Calculated properties

Q: What does r2SCAN+rVV10//rev-vdW-DF2 give for [AlF(N(CH3)2)2] adsorbed on RuAl(100) terminated by a layer of Al atoms (remark: the same calculation in rev-vdW-DF2 missed its lab check on binding energies)?
A: The harmonic Gibbs free energy of adsorption at 10 Pa and 200 °C is -2.09 eV, the harmonic Gibbs free energy of adsorption at 10 Pa and 300 °C is -1.76 eV and the harmonic Gibbs free energy of adsorption at 10 Pa and 400 °C is -1.44 eV.

Task: estimate the r2SCAN+rVV10//rev-vdW-DF2 result for Ir(CH2CHCHCH2)Cp adsorbed on Ir(211) (remark: the same calculation in rev-vdW-DF2 missed its lab check on binding energies).
Answer: harmonic Gibbs free energy of adsorption at 10 Pa and 200 °C -3.69 eV, harmonic Gibbs free energy of adsorption at 10 Pa and 300 °C -3.38 eV and harmonic Gibbs free energy of adsorption at 10 Pa and 400 °C -3.08 eV

Q: What does r2SCAN+rVV10//rev-vdW-DF2 give for Ni/Si-terminated NiSi(111) with adsorbed Si2Cl6 (remark: the same calculation in rev-vdW-DF2 missed its lab check on binding energies)?
A: The harmonic Gibbs free energy of adsorption at 10 Pa and 200 °C is 0.73 eV, the harmonic Gibbs free energy of adsorption at 10 Pa and 300 °C is 0.99 eV and the harmonic Gibbs free energy of adsorption at 10 Pa and 400 °C is 1.24 eV.

Task: estimate the r2SCAN+rVV10//rev-vdW-DF2 result for CH3I adsorbed on the Mo(110) surface (remark: the same calculation in rev-vdW-DF2 missed its lab check on binding energies).
Answer: harmonic Gibbs free energy of adsorption at 10 Pa and 200 °C -0.31 eV, harmonic Gibbs free energy of adsorption at 10 Pa and 300 °C -0.08 eV and harmonic Gibbs free energy of adsorption at 10 Pa and 400 °C 0.14 eV

Task: estimate the r2SCAN+rVV10//rev-vdW-DF2 result for CH3CHCHC(CH3)O adsorbed on Al/Ni-terminated NiAl(110) (remark: the same calculation in rev-vdW-DF2 missed its lab check on binding energies).
Answer: harmonic Gibbs free energy of adsorption at 10 Pa and 200 °C -0.09 eV, harmonic Gibbs free energy of adsorption at 10 Pa and 300 °C 0.22 eV and harmonic Gibbs free energy of adsorption at 10 Pa and 400 °C 0.52 eV

Q: What does rev-vdW-DF2 give for AlCpI2 adsorbed on Al/Ir-terminated IrAl(110) (remark: this method missed its lab check on binding energies; some starts fell apart, so it may be short-lived)?
A: The harmonic Gibbs free energy of adsorption at 10 Pa and 200 °C is -2.09 eV, the harmonic Gibbs free energy of adsorption at 10 Pa and 300 °C is -1.77 eV and the harmonic Gibbs free energy of adsorption at 10 Pa and 400 °C is -1.45 eV.

Q: What does rev-vdW-DF2 give for RhCp(CO)2 adsorbed on Si-terminated MnP-type RhSi(011) (axes b < a < c) (remark: this method missed its lab check on binding energies; some starts fell apart, so it may be short-lived)?
A: The harmonic Gibbs free energy of adsorption at 10 Pa and 200 °C is -0.54 eV, the harmonic Gibbs free energy of adsorption at 10 Pa and 300 °C is -0.25 eV and the harmonic Gibbs free energy of adsorption at 10 Pa and 400 °C is 0.04 eV.

Task: estimate the rev-vdW-DF2 result for H2O adsorbed on the Ru(0001) surface (remark: this method missed its lab check on binding energies).
Answer: harmonic Gibbs free energy of adsorption at 10 Pa and 200 °C 0.44 eV, harmonic Gibbs free energy of adsorption at 10 Pa and 300 °C 0.65 eV and harmonic Gibbs free energy of adsorption at 10 Pa and 400 °C 0.85 eV

Q: What does optB88-vdW//rev-vdW-DF2 give for SiCl3I bound to the silicon-terminated (10-11) face of hexagonal-phase MoSi2 (remark: the same calculation in rev-vdW-DF2 missed its lab check on binding energies)?
A: The harmonic Gibbs free energy of adsorption at 10 Pa and 200 °C is 0.63 eV, the harmonic Gibbs free energy of adsorption at 10 Pa and 300 °C is 0.88 eV and the harmonic Gibbs free energy of adsorption at 10 Pa and 400 °C is 1.13 eV.

Q: What does rev-vdW-DF2 give for CoCp(CO)2 adsorbed on Co/Si-terminated CoSi(100) (remark: this method missed its lab check on binding energies)?
A: The harmonic Gibbs free energy of adsorption at 10 Pa and 200 °C is -0.80 eV, the harmonic Gibbs free energy of adsorption at 10 Pa and 300 °C is -0.52 eV and the harmonic Gibbs free energy of adsorption at 10 Pa and 400 °C is -0.23 eV.

Task: estimate the RPBE//rev-vdW-DF2 result for Al(C2H5)2(CH3O) adsorbed on Al-terminated Al3Ta(110) (remark: the same calculation in rev-vdW-DF2 missed its lab check on binding energies; some starts fell apart, so it may be short-lived).
Answer: harmonic Gibbs free energy of adsorption at 10 Pa and 200 °C 0.65 eV, harmonic Gibbs free energy of adsorption at 10 Pa and 300 °C 0.95 eV and harmonic Gibbs free energy of adsorption at 10 Pa and 400 °C 1.25 eV

Task: estimate the r2SCAN+rVV10//rev-vdW-DF2 result for atomic Cl adsorbed on Sc/Si-terminated ScSi(010) (axes c < a < b) (remark: the same calculation in rev-vdW-DF2 missed its lab check on binding energies; the program warned about an electronic state).
Answer: harmonic Gibbs free energy of adsorption at 10 Pa and 200 °C -3.98 eV, harmonic Gibbs free energy of adsorption at 10 Pa and 300 °C -3.78 eV and harmonic Gibbs free energy of adsorption at 10 Pa and 400 °C -3.57 eV